DFT results

r2SCAN ΔSCF on r2SCAN+rVV10 geometries gives an O atom (bonded to C, and to Hf of the surface) of intact adsorbed HCOOH on a-HfO2 (6.7 OH/nm²) (coverage = 0.84/nm2) (remark: not checked against measurements; one small patch, and a learned potential made the glass; at best metastable, as a reacted form is lower) an O 1s XPS shift due to initial-state effects, relative to C-bound O in HCOOH vapor of 0.49 eV.

r2SCAN ΔSCF predicts that B on Si's site next to C on O's site in α-quartz SiO2 [P3221] (charge +1, atom: O with 1 C at 1.28 Å and 1 Si at 1.76 Å, 1.3 Å from the defect) (remark: such values missed their lab check) has an initial-state O 1s binding-energy shift with respect to the pristine crystal of 3.92 eV.